Simulation summary

- beta-Ga2O3 [C2/m], Fe on Ga's site next to Si on Ga's site, charge +1, spin 5/2, on the Ga site with 4 O at a mean 1.84 Å and the Ga site with 6 O at a mean 2.00 Å, about Cs symmetry, nucleus: O with 3 Ga at 1.87 to 2.09 Å and 1 Fe at 2.12 Å, 2.12 Å from the atom with the most spin, mean of 2 alike: DFT-HSE06 ¹⁷O principal hyperfine coupling constant (smallest in magnitude) -6.82 MHz, oxygen-17 hyperfine interaction tensor eigenvalue with the middle absolute value -7.06 MHz, largest-magnitude principal value of the ¹⁷O hyperfine tensor -14.5 MHz, core-polarization contribution to the ¹⁷O isotropic hyperfine coupling constant 1.84 MHz
- HZO (HfZrO4) [Pc], La-Ti pair (La_Hf–Ti_Hf), polar orthorhombic phase, Hf and Zr in alternate (001) planes, charge 0, spin 1/2, about C1 symmetry, nucleus: O with 1 Ti at 1.86 Å, 1 Zr at 2.24 Å and 1 La at 2.60 Å, 2.23 Å from the atom with the most spin: DFT-HSE06 (remark: a lower, rearranged state exists) ¹⁷O principal hyperfine coupling constant (smallest in magnitude) 6.89 MHz, oxygen-17 hyperfine interaction tensor eigenvalue with the middle absolute value 8.65 MHz, largest-magnitude principal value of the ¹⁷O hyperfine tensor -162 MHz, core-polarization contribution to the ¹⁷O isotropic hyperfine coupling constant 49.9 MHz
- hafnium dioxide (HfO2) [Pca2_1], Si-vacancy pair (Si_Hf–V_O), charge -1, spin 1/2, on the O site with 3 Hf at a mean 2.10 Å, about C1 symmetry, nucleus: O with 3 Hf at 2.05 to 2.11 Å, 3.01 Å from the atom with the most spin: DFT-HSE06 (remark: the electron may be partly the host's own) ¹⁷O principal hyperfine coupling constant (smallest in magnitude) -9.21 MHz, oxygen-17 hyperfine interaction tensor eigenvalue with the middle absolute value -9.28 MHz, largest-magnitude principal value of the ¹⁷O hyperfine tensor -13.7 MHz, core-polarization contribution to the ¹⁷O isotropic hyperfine coupling constant 0.83 MHz
- α-quartz SiO2 [P3221], C on O's site next to interstitial Na, charge 0, spin 1/2, about C1 symmetry, nucleus: O with 2 Si at 1.61 to 1.62 Å, 2.8 Å from the atom with the most spin: DFT-HSE06 ¹⁷O principal hyperfine coupling constant (smallest in magnitude) -6.14 MHz, oxygen-17 hyperfine interaction tensor eigenvalue with the middle absolute value -6.20 MHz, largest-magnitude principal value of the ¹⁷O hyperfine tensor -17.4 MHz, core-polarization contribution to the ¹⁷O isotropic hyperfine coupling constant 2.75 MHz
- monoclinic zirconium oxide [P2_1/c], Ti-O pair (Ti_Zr–O_i), charge +1, spin 1/2, about C1 symmetry, nucleus: O with 3 Zr at 2.06 to 2.14 Å and 1 O at 2.27 Å, 2.27 Å from the atom with the most spin: DFT-HSE06 ¹⁷O principal hyperfine coupling constant (smallest in magnitude) -1.04 MHz, oxygen-17 hyperfine interaction tensor eigenvalue with the middle absolute value -1.23 MHz, largest-magnitude principal value of the ¹⁷O hyperfine tensor -66.1 MHz, core-polarization contribution to the ¹⁷O isotropic hyperfine coupling constant 18.4 MHz
- α-aluminium oxide [R-3c], C-Ge pair (C_O–Ge_Al), charge +1, spin 1, about C1 symmetry, nucleus: O with 4 Al at 1.86 to 2.04 Å, 2.57 Å from the atom with the most spin: DFT-HSE06 ¹⁷O principal hyperfine coupling constant (smallest in magnitude) -11.1 MHz, oxygen-17 hyperfine interaction tensor eigenvalue with the middle absolute value -11.5 MHz, largest-magnitude principal value of the ¹⁷O hyperfine tensor -30.1 MHz, core-polarization contribution to the ¹⁷O isotropic hyperfine coupling constant 4.88 MHz
- rutile GeO2 [P42/mnm], Al on Ge's site next to Al on Ge's site, charge -1, spin 1/2, about Cs symmetry, nucleus: O with 2 Ge at 1.86 to 1.87 Å and 1 Al at 1.87 Å, 2.65 Å from the atom with the most spin, mean of 2 alike: DFT-HSE06 ¹⁷O principal hyperfine coupling constant (smallest in magnitude) 1.23 MHz, oxygen-17 hyperfine interaction tensor eigenvalue with the middle absolute value 1.32 MHz, largest-magnitude principal value of the ¹⁷O hyperfine tensor -12.2 MHz, core-polarization contribution to the ¹⁷O isotropic hyperfine coupling constant 3.49 MHz